Compound  Symmetry  Case  Method  Remark  Result
MnAuIn  I4mm  -  GGA-PBEsol  -  Poisson's ratio from the Hill-averaged bulk and shear moduli 0.357; longitudinal wave velocity of the polycrystalline aggregate 3.341 km s⁻¹; S-wave velocity of the polycrystalline material 1.578 km s⁻¹; Debye temperature from elastic constants 204.4 K
antiperovskite Ba3SnO  Pm-3m  -  LDA  -  incompressibility 45 GPa
MgSnPbTe3  C2/m, No. 12  C2-ordered, unlike-pair fraction 57%  HSE06  -  mass density 6.556 g/cm³; mean distance to the closest neighbouring atom 3.057 Å
In2Y4O  P2_1/m, No. 11  under biaxial strain of -2% in the (001) plane  SOGGA11  -  DOS within ~0.4 eV of EF 0.614 states/eV per atom
HgPb2Se3  Immm, No. 71  -  vdW-DF-C09  -  E_f -0.47 eV atom⁻¹
FePdCl4  I-4, No. 82  90-degree spiral spin configuration  HSE06  -  maximum local spin moment 3.562 μB; energy relative to the FM-initialized state -2.257 meV per Fe atom
PtCsF6  R-3m, No. 166  uniaxially strained by -1% along [1-100]  PET-MAD-S 1.6 (machine-learned potential)  -  E_strain 0.175 meV atom⁻¹; longitudinal stress in uniaxial tension (+) or compression (−) -0.299 GPa
Hg2Mg2S3Se  R3m, No. 160  -  PET-OMat-S (machine-learned potential)  -  Voigt–Reuss–Hill shear modulus 16.61 GPa; aggregate Young's modulus Y (VRH) 44.81 GPa; C11 77.57 GPa; C12 38.89 GPa; C13 32.85 GPa; C33 79.69 GPa
InZnNi6  P-6m2, No. 187  spin-restricted  optPBE-vdW  doubtful: it includes the strain energy of another functional's geometry  ΔE relative to the ferromagnetic (FM) start 12.61 meV per Ni atom
NiAu5Ag2  I4/mmm  -  SevenNet-0 (machine-learned potential)  -  C44 5.46 GPa; Poisson's ratio from the Hill-averaged bulk and shear moduli 0.468; longitudinal wave velocity of the polycrystalline aggregate 2.974 km s⁻¹; S-wave velocity of the polycrystalline material 0.726 km s⁻¹; Debye temperature from elastic constants 95.55 K
CoCa3O  Pm-3m, No. 221  -  LDA  -  DOS within ~0.2 eV of EF 1.270 states/eV per atom; spin polarisation in the vicinity of the Fermi level -61.41 %; maximum local spin moment 1.153 μB
ReWS4  P-6m2, No. 187  -  r2SCAN+D3(BJ)  -  DOS within ~0.2 eV of EF 0.568 states/eV per atom
CoCu  P3m1  -  MACE-MPA-0 (machine-learned potential)  -  mean atomic volume 11.4 Å³ per atom
C4H20B4Cl2N2O6  P-1, No. 2  P = 2 GPa  HSEsol  -  calculated bandgap 5.21 eV
AlYBaO4  I4mm, No. 107  -  r²SCAN  -  C13 75.26 GPa; C33 169.4 GPa; C44 79.90 GPa; Poisson's ratio from the Hill-averaged bulk and shear moduli 0.250; longitudinal wave velocity of the polycrystalline aggregate 6.359 km s⁻¹; S-wave velocity of the polycrystalline material 3.671 km s⁻¹
Ir3Ta4  P6/mmm, No. 191  -  HSE06  -  DOS within ~0.2 eV of EF 0.463 states/eV per atom